Computed values

We ran a switching path (energies and Berry phases in r2SCAN+rVV10) on titanium(IV) oxyhydroxide (TiO(OH)2) (Amm2) and found that its ideal switching field is 15.3 MV/cm.

When Ag2GaS2Cl (Cmc21) is calculated with a switching path (energies and Berry phases in r2SCAN+rVV10), the ideal switching field is 47.2 MV/cm.

When KTP-type NaTiO(AsO4) is calculated with a switching path (energies and Berry phases in r2SCAN), the ideal switching field is 16.5 MV/cm.

When Li2PbMnF6 (R3) is calculated with a switching path (energies and Berry phases in r2SCAN+U), the ideal switching field is 83.2 MV/cm.

We ran a switching path (energies and Berry phases in r2SCAN) on KNaCa2Cl6 (R3) and found that its ideal switching field is 11.9 MV/cm.

We ran a switching path (energies and Berry phases in r2SCAN) on NaLiCa2Cl6 (R3) and found that its ideal switching field is 15.0 MV/cm.

When K3Ta3V2O14 (P31m) is calculated with a switching path (energies and Berry phases in r2SCAN), the ideal switching field is 15.8 MV/cm.

We ran a switching path (energies and Berry phases in r2SCAN+U) on wurtzite MnO (P63mc) and found that its ideal switching field is 18.2 MV/cm.